We ran ωB97X-D3(BJ) on gaseous WCl4Br⁺ (singlet, cation of: bromotetrachlorotungsten) and found that its shortest W–Cl bond length (central atom to ligand) is 2.200 Å, its maximum W–Cl distance (central atom to ligand) is 2.233 Å, its W–Br separation is 2.322 Å, its smallest bromine–tungsten–chlorine angle is 92 degrees, its max. bond angle Br-W-Cl is 118 degrees and its smallest Cl–W–Cl bond angle is 89 degrees.
When gaseous WCl5(CO) is calculated with PBE0-D3(BJ), the shortest center-to-ligand W-Cl distance is 2.258 Å, the r_max(W–Cl), central atom to ligand is 2.314 Å, the W-C bond length (central atom to ligand) is 2.174 Å, the partial charge on the central W from IAO population analysis is 1.20 e and the Q_Bader of the central W is 2.37 e.
When gaseous WCl5(OtBu) is calculated with PBE0-D3(BJ), the shortest center-to-ligand W-Cl distance is 2.296 Å, the r_max(W–Cl), central atom to ligand is 2.323 Å, the W-O bond length (central atom to ligand) is 1.788 Å, the partial charge on the central W from IAO population analysis is 1.48 e and the Q_Bader of the central W is 2.75 e.
When gaseous WCl5(PMe3)⁻ (triplet, anion of: pentachloro(trimethylphosphine)tungsten) is calculated with ωB97X-D3(BJ), the shortest W–Cl bond length (central atom to ligand) is 2.373 Å, the maximum W–Cl distance (central atom to ligand) is 2.389 Å, the W–P separation is 2.482 Å, the smallest Cl–W–Cl bond angle is 89 degrees, the largest Cl–W–Cl bond angle is 174 degrees and the smallest chlorine–tungsten–phosphorus angle is 84 degrees.
We ran ωB97X-D3(BJ) on gaseous WCl5(NHMe2)⁻ (triplet, anion of: pentachloro(dimethylamine)tungsten) and found that its shortest W–Cl bond length (central atom to ligand) is 2.316 Å, its maximum W–Cl distance (central atom to ligand) is 2.399 Å, its W–N separation is 2.293 Å, its smallest Cl–W–Cl bond angle is 87 degrees, its largest Cl–W–Cl bond angle is 175 degrees and its smallest chlorine–tungsten–nitrogen angle is 79 degrees.
We ran PBE0-D3(BJ) on gaseous WCl5(SH) and found that its shortest center-to-ligand W-Cl distance is 2.269 Å, its r_max(W–Cl), central atom to ligand is 2.306 Å, its W-S bond length (central atom to ligand) is 2.365 Å, its partial charge on the central W from IAO population analysis is 1.28 e and its Q_Bader of the central W is 2.50 e.
When gaseous WCl3(OH)⁻ (quartet, anion of: trichloro(hydroxo)tungsten) is calculated with ωB97X-D3(BJ), the shortest W–Cl bond length (central atom to ligand) is 2.349 Å, the maximum W–Cl distance (central atom to ligand) is 2.425 Å, the W–O separation is 1.918 Å, the smallest Cl–W–Cl bond angle is 94 degrees, the largest Cl–W–Cl bond angle is 157 degrees and the smallest chlorine–tungsten–oxygen angle is 85 degrees.
When gaseous WCl5(NCMe) (name: (acetonitrile)pentachlorotungsten) is calculated with ωB97X-D3(BJ), the shortest W–Cl bond length (central atom to ligand) is 2.249 Å, the maximum W–Cl distance (central atom to ligand) is 2.318 Å, the W–N separation is 2.214 Å, the smallest Cl–W–Cl bond angle is 90 degrees, the largest Cl–W–Cl bond angle is 176 degrees and the smallest chlorine–tungsten–nitrogen angle is 81 degrees.
When gaseous WCl5(NCO)⁺ (doublet, cation of: pentachloro(isocyanato)tungsten) is calculated with ωB97X-D3(BJ), the shortest W–Cl bond length (central atom to ligand) is 2.195 Å, the maximum W–Cl distance (central atom to ligand) is 2.440 Å, the W–N separation is 1.882 Å, the smallest Cl–W–Cl bond angle is 63 degrees, the largest Cl–W–Cl bond angle is 158 degrees and the smallest chlorine–tungsten–nitrogen angle is 85 degrees.